{"compound": "monoclinic As2SeS2O2", "space_group": "C2/c, #15", "method": "r2SCAN+D3(BJ)", "remark": "doubtful", "E_f [eV atom⁻¹]": -0.36}